Calculated properties

| Formula | Case | Method | Remark | Result |
|---|---|---|---|---|
| homogeneous gas reaction RuOF$_{4}$ + GeH$_{3}$ → RuOF$_{3}$ + GeH$_{3}$F (abstraction route) | - | ωB97M-V on a saddle from the learned potential OrbMol-v2 | not checked against measurements; DFT didn't confirm this saddle | ΔE$_{el}$(TS) vs. isolated reactants for the S = 1/2 path -253.9 kJ/mol |
| magnesium oxide | As$_{\mathrm{i}}$ defect, charge -1 | HSE06 (partly with r²SCAN force constants) + T-matrix | not checked against measurements; the defect's scattering is probably a little low; a charged defect's resonance can depend on the cell's size | lowest resonant phonon-scattering frequency, sharp or broad, from the scattering phase shifts 3.0 THz |